DFT-PBE predicts that a (001) film of ScP (about 11 Å thick, with Ti for the outermost Sc) has a mean distance to the closest neighbouring atom of 2.498 Å, a vertical height h between the lowest and highest atoms of 7.952 Å and a distance from a substituent to the closest unsubstituted atom of the slab of 2.353 Å.
DFT-PBE predicts that the (100) face of W4Re intermetallic (C2/m) (19.4 Å slab) has a near-Fermi-level density of states (DOS, window half-width ≈ 0.2 eV) of 0.770 states/eV per atom.
DFT-PBEsol predicts that In5GaSb5As (Cm) has a ΔEf of -0.08 eV/atom.
DFT-PBE gives a neutral Si vacancy in diamond cubic Si (Fd-3m) (32-atom cell, from the pure elements) a defect formation enthalpy ΔHf of 3.75 eV. Experimentally, Si (Fd-3m) has a vacancy formation energy of 3.6 eV (error 0.2 eV).